Computed values

| crystal | symmetry | system | theory | result |
|---|---|---|---|---|
| InBiSTe<sub>2</sub> | - | ultrathin sheet | PBEsol | calculated minimum direct band gap 1.010 eV |
| zinc tungsten oxide (ZnWO<sub>4</sub>) | I4<sub>1</sub>/a | - | rVV10 | average distance from each atom to its closest neighbor 1.863 Å; lattice constant a 4.865 Å; minimum W–neighbor distance d<sub>min</sub> 1.824 Å |
| sodium bismuth disulfide (NaBiS<sub>2</sub>) | Cccm | - | PBEsol | D<sub>calc</sub> 5.313 g/cm3; average distance from each atom to its closest neighbor 2.815 Å; lattice constant a 8.034 Å; cell parameter along the b axis 11.53 Å; lattice parameter c 7.990 Å |
| AuCuSn2 | P-3m1 | +3% uniaxial strain along [1-100] | PET-MAD-S 1.6 (machine-learned potential) | atomic volume 21 Å³ per atom |